TaCr<sub>2</sub>AlC<sub>2</sub> (P6<sub>3</sub>/mmc, No. 194) | r2SCAN+rVV10 | density of states within about 0.4 eV of the Fermi level: 0.335 states/eV per atom | spin polarisation near the Fermi level: 10.66 % | largest spin moment on one atom: 1.917 μB
In<sub>3</sub>AsSb<sub>2</sub> (P-3m1, No. 164), +1.6% [0001] uniaxial strain | DFT-PBEsol | density of states within about 0.4 eV of the Fermi level: 0.523 states/eV per atom